HfZrNi2 (Amm2) by r2SCAN -> elastic constant (C44) 7.6 GPa, elastic constant (C55) 94.4 GPa, elastic constant (C66) 80.0 GPa
Ag3SeF2 (Immm) by r2SCAN -> elastic constant (C44) 2.9 GPa, elastic constant (C55) 15.3 GPa, elastic constant (C66) 4.1 GPa
SrAu4In2Al (R-3m) by r2SCAN -> elastic constant (C11) 109 GPa, elastic constant (C12) 72.0 GPa, elastic constant (C13) 41.4 GPa, elastic constant (C33) 72.3 GPa, elastic constant (C44) 6.9 GPa, elastic constant (C14) -4.1 GPa
SrMn4O8 (C2/m) by r2SCAN+U -> elastic constant (C11) 187 GPa, elastic constant (C12) 51.0 GPa, elastic constant (C13) 21.0 GPa, elastic constant (C22) 290 GPa, elastic constant (C23) 29.2 GPa, elastic constant (C33) 124 GPa
Pd3Pt3Ga2 (Pmmm) by r2SCAN -> elastic constant (C44) 81.1 GPa, elastic constant (C55) 75.5 GPa, elastic constant (C66) 69.8 GPa
Ca2P2O7·2H2O (P-1) by r2SCAN -> elastic constant (C44) 29.8 GPa, elastic constant (C55) 24.2 GPa, elastic constant (C66) 32.9 GPa, elastic constant (C14) 2.9 GPa, elastic constant (C15) 1.7 GPa, elastic constant (C16) 3.7 GPa
Ba6P3O (Cmc21) by r2SCAN+rVV10 -> elastic constant (C44) 8.0 GPa, elastic constant (C55) 9.3 GPa, elastic constant (C66) 5.1 GPa
SrNb2O4 (Pbcm) by r2SCAN -> elastic constant (C11) 352 GPa, elastic constant (C12) 59.8 GPa, elastic constant (C13) 115 GPa, elastic constant (C22) 302 GPa, elastic constant (C23) 53.9 GPa, elastic constant (C33) 346 GPa